First-principles data

4H-SiC (000-1)/Lu interface by r²SCAN → γ_int 0.61 J/m^2
Zr3O (0001) [R-3c]/Bi2MoO6 (120) [Pca21] by r²SCAN+rVV10 (remark: this method failed a lab check: work of separation) → W_sep 4.26 J/m^2
AuZn (110) [Pm-3m]/Cu3TaSe4 (110) [P-43m] by r²SCAN+rVV10 (remark: this method failed a lab check: work of separation) → W_sep 1.05 J/m^2
Ta4N5 (100) [I4/m]/As2Te3 (001) [C2/m] by r²SCAN+rVV10 (remark: this method failed a lab check: work of separation) → W_sep 1.84 J/m^2
film of Y3Ir on Al2O3 by r²SCAN with HSE06 band edges (remark: a learned potential made the glass; doubtful) → hole Schottky barrier 4.952 eV
film of MnTc on ZrO2 by r²SCAN (remark: a learned potential made the glass) → Φm of the separated electrode 4.276 eV, unrelaxed W_sep 2.702 J/m^2
zircon-type ZrSiO4 (100) with a Na (110) overlayer by r²SCAN+rVV10 (remark: this method failed its lab check) → W_sep 0.69 J/m^2, work of adhesion (lesser of the work of separation and twice the metal surface energy) 0.53 J/m^2, Young's contact angle 0 °
Si (001)/Rh2Si interface, with interfacial C by r²SCAN → γ_int 0.57 J/m^2